Benchmark for CaGa2P2 (P63/mmc)

Lattice constant c
- expt.: 16.393 Å (hexagonal, single crystal, 200 K)
- calculated, PBE: 16.53 Å

Lattice constant a
- expt.: 3.824 Å (hexagonal, single crystal, 200 K)
- calculated, PBE: 3.869 Å

Density
- expt.: 3.853 g/cm³ (hexagonal, single crystal, 200 K, X-ray density)
- calculated, rev-vdW-DF2: 3.81 g/cm³
- calculated, PBE: 3.741 g/cm³
- calculated, r2SCAN: 3.83 g/cm³
- calculated, HSE06: 3.8 g/cm³
- calculated, r2SCAN+rVV10: 3.87 g/cm³